According to SevenNet-l3i5 (machine-learned potential), tetragonal NiMnV₂ (space group P4/mmm, tetragonal) has a Voigt–Reuss–Hill shear modulus of 46.60 GPa, an isotropic Young's modulus in the Voigt–Reuss–Hill (VRH) scheme of 127.8 GPa, an elastic stiffness constant C11 of 250.3 GPa, an elastic stiffness constant C12 of 181.2 GPa, an elastic stiffness constant C13 of 133.4 GPa and an elastic stiffness constant C33 of 167.9 GPa.